Within HSE, substitutional B on the Si site with added H near the HfO2/Si(001) interface (interface 1 (upper Si(001) against HfO2) + 0.0 Å into a-HfO2) (remark: one site in one model; includes a wider rearrangement of the stack; the passivant doesn't stay bonded at the defect; binding against interstitial H probably comes from the glass's unlike sites, not an attraction; not checked against measurements) is found to have a binding energy Eb vs. H_i located 7.9 Å into the Si (EF at mid-gap of Si, positive = bound) of 2.00 eV.